MoN$_{3}$Ta$_{2}$ (space group P-6m2), C$_{\mathrm{N}}$ (next to 6 Ta), 1 in 12 / mBEEF (remark: doubtful: it includes the strain energy of another functional's geometry) / substitution energy 0.76 eV
Al$_{5}$As$_{5}$InP (space group P3m1), Cd$_{\mathrm{In}}$, 1 in 4 / MACE-MPA-0 (machine-learned potential) / substitution energy 0.42 eV
titanium trisulphide (space group P2$_{1}$/m), Hf$_{\mathrm{Ti}}$, 1 in 8 / DFT (LDA) (remark: doubtful: it includes the strain energy of another functional's geometry) / substitution energy -0.74 eV
α-PbO2-type germanium oxide, Au$_{\mathrm{Ge}}$, 1 in 16 / DFT (LDA) (remark: doubtful: it includes the strain energy of another functional's geometry) / substitution energy 6.65 eV
ordered Ga$_{0.4}$Al$_{0.6}$N (space group I-4m2), Pb$_{\mathrm{Al}}$ (site 1 of 2), 1 in 15 / r2SCAN+rVV10 / substitution energy 6.59 eV
Cd4S3Se (space group Pmn21), Al substituting for Cd (site 1 of 3), 1 in 16 / DFT (r2SCAN) / substitution energy 0.14 eV
BaCu$_{2}$O$_{2}$ (space group I4$_{1}$/amd), Re$_{\mathrm{Cu}}$, 1 in 12 / hybrid DFT (HSE06) (remark: doubtful: the cell isn't fully relaxed) / substitution energy 3.09 eV
ordered Hg$_{0.6}$Zn$_{0.4}$Te (space group C2), Cd$_{\mathrm{Hg}}$ (site 2 of 2), 1 in 9 / MACE-MPA-0 (machine-learned potential) / substitution energy -0.61 eV
AuBaO$_{2}$ (space group P6$_{3}$/mmc), S$_{\mathrm{O}}$, 1 in 16 / DFT-PBEsol / substitution energy 1.56 eV
AlAu (space group P-6m2), Sn$_{\mathrm{Al}}$, 1 in 12 / DFT (r2SCAN) (remark: doubtful) / substitution energy 0.93 eV
Ba2MgZn3Si4 (space group P-4m2), La substituting for Ba, 1 in 8 / SevenNet-0 (machine-learned potential) / substitution energy -0.87 eV
Pb7S6Te (space group R-3m), As substituting for Te, 1 in 4 / r2SCAN+SOC / substitution energy 1.19 eV
Nb$_{2}$S$_{8}$SnTi (space group C2), Bi$_{\mathrm{Sn}}$, 1 in 4 / r2SCAN+D3(BJ) / substitution energy 0.65 eV
Ge2Si5C (space group Amm2), O substituting for C, 1 in 4 / MS-B86bl / substitution energy -2.31 eV
corundum-type titanium sesquioxide (space group R-3c), Ge$_{\mathrm{Ti}}$, 1 in 16 / hybrid DFT (HSE06) / substitution energy 5.59 eV
kyanite (Al2SiO5) (space group P-1), Ru substituting for Al (site 1 of 4), 1 in 8 / BLYP (remark: doubtful: it includes the strain energy of another functional's geometry) / substitution energy 6.77 eV
C$_{3}$NiZr$_{4}$ (space group P6$_{3}$/mmc), P$_{\mathrm{C}}$ (site 1 of 2), 1 in 18 / r2SCAN+rVV10 / substitution energy 0.16 eV
Ga$_{2}$Se$_{6}$Zn$_{3}$ (space group R3), Li$_{\mathrm{Zn}}$, 1 in 9 / r2SCAN+D3(BJ)-ATM / substitution energy 0.23 eV
Mo$_{2}$NbS$_{10}$Ta$_{2}$ (space group P1), I$_{\mathrm{S}}$ (site 5 of 10), 1 in 20 / rVV10 / substitution energy 0.42 eV
In$_{3}$IrPdTi$_{3}$ (space group P-6), Mn$_{\mathrm{Ti}}$, 1 in 9 / PET-OMat-S (machine-learned potential) / substitution energy 1.06 eV
ordered AgSn$_{0.5}$Si$_{0.5}$Te$_{2}$ (space group Fmm2), Al$_{\mathrm{Sn}}$, 1 in 4 / DFT (r2SCAN) / substitution energy 0.10 eV
c-titanium(IV) sulfide, Rh$_{\mathrm{Ti}}$, 1 in 16 / hybrid DFT (HSE06) (remark: doubtful) / substitution energy 3.28 eV
Al$_{3}$Cu$_{4}$Zn (space group Pmma), Sn$_{\mathrm{Al}}$ (site 1 of 3), 1 in 12 / DFT (r2SCAN) (remark: doubtful) / substitution energy 1.60 eV
LiTiP2O7 (space group P21), As substituting for P (site 2 of 2), 1 in 8 / hybrid DFT (HSE06) (remark: doubtful: it includes the strain energy of another functional's geometry) / substitution energy 4.43 eV